Computed values

At the a mean-field microkinetic model on RPBE//rev-vdW-DF2 (worse than guessing on published processes) level, molybdenum thermal ALD on the Mo(110) surface by alternating MoBr4 and H2O pulses (doses: 10 Pa for 2 s then 100 Pa for 10 s, with 5 s purges) (remark: this model missed its lab check; saturation is unsure, as dense layers rebuild the surface; etching; that may be false, as this functional puts deposition too far uphill; etching may be this functional's error) shows a net Mo gain per ALD cycle at a substrate temperature of 400 °C of -1.8 atoms/nm².